DFT results

AlGaN2 (space group P3m1), superlattice with a 4 + 4 repeat | DFT-PBE | hole mass (harmonic mean over directions) 0.683 m_e
LiScSeS (space group P3m1), superlattice with a 4 + 4 repeat | DFT-PBE | hole mass (harmonic mean over directions) 0.807 m_e
Sr2SeS (space group P4/nmm), superlattice with a 4 + 4 repeat | DFT-PBE | hole mass (harmonic mean over directions) 0.516 m_e
ScTlS2 (space group R-3m) | DFT-PBEsol | hole mass (harmonic mean over directions) 0.291 m_e
MoSeTe (space group P-6m2) | DFT (LDA) | hole mass (harmonic mean over directions) 0.771 m_e
MgSiS3 (space group Cc) | DFT-PBE | hole mass (harmonic mean over directions) 1.929 m_e
BaSrCa2N2Cl2 (space group R3m), superlattice with a 2 + 2 repeat | PBE+D3(BJ) (remark: doubtful) | hole mass (harmonic mean over directions) 3.863 m_e
MnFeS2O8 (space group C2/m), superlattice with a 1 + 1 repeat | DFT-PBE (remark: doubtful) | hole mass (harmonic mean over directions) 6.123 m_e
Mg2RbAgF6 (space group P4/mmm), superlattice with a 2 + 2 repeat | DFT-PBEsol (remark: doubtful) | hole mass (harmonic mean over directions) 3.229 m_e
Cs2IBr (space group P4/mmm), superlattice with a 1 + 1 repeat | PBE+D3(BJ) | hole mass (harmonic mean over directions) 0.781 m_e
In2AlGaP2As2 (space group P1), superlattice with a 2 + 2 repeat | MS2 | hole mass (harmonic mean over directions) 0.165 m_e
cubic perovskite AlLaO3 | DFT (r2SCAN) (remark: doubtful) | hole mass (harmonic mean over directions) 0.913 m_e